Task: estimate the HSEsol result for Cd4Hg2SeS5 (space group P3m1) ((11-20) biaxial strain, ε = +1.5%).
Answer: calculated minimum vertical band gap 0.962 eV

Task: estimate the HSE06 hybrid DFT result for BaPbZr2O6 (space group P4/mmm).
Answer: calculated minimum vertical band gap 4.760 eV

Task: estimate the HSE06@PBE result for InNbO2Te2 (space group P21) (-2% uniaxial strain along [001]).
Answer: calculated minimum vertical band gap 1.164 eV

Task: estimate the GLLB-SC result for SrZnSe2 (space group P3m1) (at 0.5 gigapascals).
Answer: calculated minimum vertical band gap 2.242 eV